First-principles data

Q: What does r²SCAN give for Ruddlesden–Popper Li2Nb2O7Sr (Cmcm)?
A: The bulk over shear modulus is 1.56, the longitudinal sound speed is 6.89 km/s, the transverse sound speed is 4.05 km/s, the mean sound speed is 4.49 km/s, the Debye temperature is 588 K and the minimum lattice thermal conductivity is 1.6 W/(m K).

Q: What does r²SCAN give for CdCu2O4 (I41/a)?
A: The gap slope with pressure is 3.8 meV/GPa, the theoretical gap slope with log volume is -0.55 eV, the theoretical least direct gap slope with log volume is -0.57 eV and the hydrostatic bulk modulus is 144 GPa.